First-principles data

r²SCAN + T-matrix and Boltzmann transport run on 4H-SiC, Cd-on-Si substitution, 4H polytype, Si(h) site, q = -2, no phonon-carrier scattering, defect concentration 1×10²⁰ cm⁻³ (remark: this method missed its lab check on dopants that give free carriers) finished: mean phonon-defect scattering rate from the mass change alone (2 THz) = 0.82 ns⁻¹, mean phonon-defect scattering rate from the mass change alone (3 THz) = 6.2 ns⁻¹, mean phonon-defect scattering rate from the mass change alone (4 THz) = 40 ns⁻¹, mean phonon-defect scattering rate from the mass change alone (6 THz) = 360 ns⁻¹, mean phonon-defect scattering rate from the mass change alone (8 THz) = 83 ns⁻¹, mean phonon-defect scattering rate from the mass change alone (12 THz) = 64 ns⁻¹